DFT results

SrCa2Au intermetallic in P4mm, neutral Au-on-Ca antisite defect (next to 4 Au, 8 Ca and 1 Sr), 32 atoms/cell
functional: GGA-PBEsol
remark: doubtful: a reported test of magnetic order or of stability may not show what is said of it
largest shift of a host atom: 1.679 Å

zinc vanadium oxide (Zn2V3O8) in C2/m
functional: HSEsol
calculated widest gap near the Fermi level: 1.714 eV
calculated gap between filled and empty levels: 1.714 eV
largest spin moment on one atom: 0.856 μB